Simulation summary

crystal, case, theory, Bader charge of the reacting Zn atom at the transition state [e], Bader charge of the reacting O atom at the transition state [e], Bader charge of the reacting Mo atom at the transition state [e], Bader charge of the reacting Cl atom at the transition state [e]
uncovered (10-10) face of ZnO in the wurtzite structure, "reaction MoO2Cl2 → MoO2Cl* + Cl* (dissociative adsorption), 1.34 nm² slab cell", r2SCAN+rVV10, 1.28, -1.27, 2.55, -0.58